First-principles data

[detailed balance with unit sticking on rev-vdW-DF2] cyclo-CH2CH2CH2CH2CH2CH2CH2CH2 adsorption structure on Rh(211) (remark: this method missed its lab check on binding energies): log10 of the desorption rate constant in s⁻¹ at 200 °C = 6.2, log10 of the desorption rate constant in s⁻¹ at 300 °C = 8.0, log10 of the desorption rate constant in s⁻¹ at 400 °C = 9.2
[detailed balance with unit sticking on RPBE//rev-vdW-DF2] W(110) with adsorbed WOI3 (remark: the same calculation in rev-vdW-DF2 missed its lab check on binding energies; some starts fell apart, so it may be short-lived): log10 of the desorption rate constant in s⁻¹ at 200 °C = -22.0, log10 of the desorption rate constant in s⁻¹ at 300 °C = -14.8, log10 of the desorption rate constant in s⁻¹ at 400 °C = -9.8
[detailed balance with unit sticking on rev-vdW-DF2] Cu(111) with adsorbed NHNH (remark: this method missed its lab check on binding energies): log10 of the desorption rate constant in s⁻¹ at 200 °C = 7.1, log10 of the desorption rate constant in s⁻¹ at 300 °C = 8.8, log10 of the desorption rate constant in s⁻¹ at 400 °C = 9.9
[detailed balance with unit sticking on optB88-vdW//rev-vdW-DF2] Ir(211) with adsorbed NH3 (remark: the same calculation in rev-vdW-DF2 missed its lab check on binding energies): log10 of the desorption rate constant in s⁻¹ at 200 °C = 1.3, log10 of the desorption rate constant in s⁻¹ at 300 °C = 3.7, log10 of the desorption rate constant in s⁻¹ at 400 °C = 5.4
[detailed balance with unit sticking on rev-vdW-DF2] CH3C(CH3)NCCH on Co/Si-terminated CoSi(100) (remark: this method missed its lab check on binding energies): log10 of the desorption rate constant in s⁻¹ at 200 °C = -7.6, log10 of the desorption rate constant in s⁻¹ at 300 °C = -2.8, log10 of the desorption rate constant in s⁻¹ at 400 °C = 0.5
[detailed balance with unit sticking on RPBE//rev-vdW-DF2] AlH3 on Al-terminated gamma-TiAl(110) (remark: the same calculation in rev-vdW-DF2 missed its lab check on binding energies): log10 of the desorption rate constant in s⁻¹ at 200 °C = 0.1, log10 of the desorption rate constant in s⁻¹ at 300 °C = 2.9, log10 of the desorption rate constant in s⁻¹ at 400 °C = 4.9
[detailed balance with unit sticking on RPBE//rev-vdW-DF2] CH3NCH2 adsorbed on Si-terminated hexagonal MoSi2(10-11) (remark: the same calculation in rev-vdW-DF2 missed its lab check on binding energies): log10 of the desorption rate constant in s⁻¹ at 200 °C = 9.3, log10 of the desorption rate constant in s⁻¹ at 300 °C = 10.8, log10 of the desorption rate constant in s⁻¹ at 400 °C = 11.9
[detailed balance with unit sticking on RPBE//rev-vdW-DF2] Ru(0001) with adsorbed Al(CH3)F2 (remark: the same calculation in rev-vdW-DF2 missed its lab check on binding energies; some starts fell apart, so it may be short-lived): log10 of the desorption rate constant in s⁻¹ at 200 °C = 11.4, log10 of the desorption rate constant in s⁻¹ at 300 °C = 12.3, log10 of the desorption rate constant in s⁻¹ at 400 °C = 13.0
[detailed balance with unit sticking on r2SCAN+rVV10//rev-vdW-DF2] iPr-dad adsorbed on Al/Co-terminated CoAl(110), iPr-dad: 1,4-diisopropyl-1,4-diazabutadiene (remark: the same calculation in rev-vdW-DF2 missed its lab check on binding energies; the slab's lower magnetic state isn't used): log10 of the desorption rate constant in s⁻¹ at 200 °C = -17.8, log10 of the desorption rate constant in s⁻¹ at 300 °C = -11.2, log10 of the desorption rate constant in s⁻¹ at 400 °C = -6.6
[detailed balance with unit sticking on r2SCAN+rVV10//rev-vdW-DF2] SiI3OCH(CH3)2 adsorbate on the silicon-terminated (111) face of TiSi2 in the C54 structure (remark: the same calculation in rev-vdW-DF2 missed its lab check on binding energies): log10 of the desorption rate constant in s⁻¹ at 200 °C = 10.3, log10 of the desorption rate constant in s⁻¹ at 300 °C = 11.6, log10 of the desorption rate constant in s⁻¹ at 400 °C = 12.5
[detailed balance with unit sticking on r2SCAN+rVV10//rev-vdW-DF2] MoOCl/Mo3Si(110) (Si-terminated) (remark: the same calculation in rev-vdW-DF2 missed its lab check on binding energies): log10 of the desorption rate constant in s⁻¹ at 200 °C = -35.0, log10 of the desorption rate constant in s⁻¹ at 300 °C = -25.8, log10 of the desorption rate constant in s⁻¹ at 400 °C = -19.3
[detailed balance with unit sticking on optB88-vdW//rev-vdW-DF2] HCHO on the silicon-terminated PtSi(011) surface, Miller index referred to axes b < a < c (remark: the same calculation in rev-vdW-DF2 missed its lab check on binding energies): log10 of the desorption rate constant in s⁻¹ at 200 °C = -3.1, log10 of the desorption rate constant in s⁻¹ at 300 °C = 0.4, log10 of the desorption rate constant in s⁻¹ at 400 °C = 2.9
[detailed balance with unit sticking on optB88-vdW//rev-vdW-DF2] Al(N(CH3)2)2Cp adsorbed on Al/Sc-terminated Al3Sc(111) (remark: the same calculation in rev-vdW-DF2 missed its lab check on binding energies): log10 of the desorption rate constant in s⁻¹ at 200 °C = -2.9, log10 of the desorption rate constant in s⁻¹ at 300 °C = 1.2, log10 of the desorption rate constant in s⁻¹ at 400 °C = 4.0
[detailed balance with unit sticking on r2SCAN+rVV10//rev-vdW-DF2] c-C5H6/TiN(100) (N/Ti-terminated) (remark: the same calculation in rev-vdW-DF2 missed its lab check on binding energies): log10 of the desorption rate constant in s⁻¹ at 200 °C = 8.1, log10 of the desorption rate constant in s⁻¹ at 300 °C = 9.5, log10 of the desorption rate constant in s⁻¹ at 400 °C = 10.4
[detailed balance with unit sticking on r2SCAN+rVV10//rev-vdW-DF2] AlBr2I/Al3Ti(110) (Al-terminated) (remark: the same calculation in rev-vdW-DF2 missed its lab check on binding energies): log10 of the desorption rate constant in s⁻¹ at 200 °C = -6.8, log10 of the desorption rate constant in s⁻¹ at 300 °C = -2.6, log10 of the desorption rate constant in s⁻¹ at 400 °C = 0.3
[detailed balance with unit sticking on RPBE//rev-vdW-DF2] AlH2(acac) on Al/Ir-terminated IrAl(110), acac: acetylacetonate (remark: the same calculation in rev-vdW-DF2 missed its lab check on binding energies; a bond is so stretched that an adsorbate may be little more than its pieces): log10 of the desorption rate constant in s⁻¹ at 200 °C = -11.2, log10 of the desorption rate constant in s⁻¹ at 300 °C = -6.2, log10 of the desorption rate constant in s⁻¹ at 400 °C = -2.7
[detailed balance with unit sticking on r2SCAN+rVV10//rev-vdW-DF2] SiCl2I2/NiSi2(111) (Si-terminated) (remark: the same calculation in rev-vdW-DF2 missed its lab check on binding energies): log10 of the desorption rate constant in s⁻¹ at 200 °C = 11.5, log10 of the desorption rate constant in s⁻¹ at 300 °C = 12.4, log10 of the desorption rate constant in s⁻¹ at 400 °C = 13.0
[detailed balance with unit sticking on optB88-vdW//rev-vdW-DF2] AlH(N(CH3)2)2 adsorbed on Al-terminated RuAl(100) (remark: the same calculation in rev-vdW-DF2 missed its lab check on binding energies): log10 of the desorption rate constant in s⁻¹ at 200 °C = -14.7, log10 of the desorption rate constant in s⁻¹ at 300 °C = -8.7, log10 of the desorption rate constant in s⁻¹ at 400 °C = -4.5
[detailed balance with unit sticking on r2SCAN+rVV10//rev-vdW-DF2] atomic I adsorbate/Ni(111) system (remark: the same calculation in rev-vdW-DF2 missed its lab check on binding energies): log10 of the desorption rate constant in s⁻¹ at 200 °C = -21.8, log10 of the desorption rate constant in s⁻¹ at 300 °C = -15.6, log10 of the desorption rate constant in s⁻¹ at 400 °C = -11.2
[detailed balance with unit sticking on optB88-vdW//rev-vdW-DF2] Al(dmap)Cl2 adsorbed on Al-terminated θ-CuAl2(001), dmap: 1-dimethylamino-2-propoxide (remark: the same calculation in rev-vdW-DF2 missed its lab check on binding energies): log10 of the desorption rate constant in s⁻¹ at 200 °C = -2.2, log10 of the desorption rate constant in s⁻¹ at 300 °C = 1.3, log10 of the desorption rate constant in s⁻¹ at 400 °C = 3.7
[detailed balance with unit sticking on rev-vdW-DF2] CH3Cl on Al/Rh-terminated RhAl(110) (remark: this method missed its lab check on binding energies): log10 of the desorption rate constant in s⁻¹ at 200 °C = 10.6, log10 of the desorption rate constant in s⁻¹ at 300 °C = 11.3, log10 of the desorption rate constant in s⁻¹ at 400 °C = 11.7
[detailed balance with unit sticking on r2SCAN+rVV10//rev-vdW-DF2] CpH adsorbed on Sc/Si-terminated ScSi(010) (axes c < a < b) (remark: the same calculation in rev-vdW-DF2 missed its lab check on binding energies): log10 of the desorption rate constant in s⁻¹ at 200 °C = 0.9, log10 of the desorption rate constant in s⁻¹ at 300 °C = 3.7, log10 of the desorption rate constant in s⁻¹ at 400 °C = 5.6
[detailed balance with unit sticking on rev-vdW-DF2] BH3 adsorbed on Mo(110) (remark: this method missed its lab check on binding energies): log10 of the desorption rate constant in s⁻¹ at 200 °C = -14.5, log10 of the desorption rate constant in s⁻¹ at 300 °C = -9.0, log10 of the desorption rate constant in s⁻¹ at 400 °C = -5.2
[detailed balance with unit sticking on rev-vdW-DF2] cyclo[CH(SiCl3)CHCHCHCH]/TiSi(210) (Si termination, b < c < a) (remark: this method missed its lab check on binding energies): log10 of the desorption rate constant in s⁻¹ at 200 °C = 7.2, log10 of the desorption rate constant in s⁻¹ at 300 °C = 9.0, log10 of the desorption rate constant in s⁻¹ at 400 °C = 10.2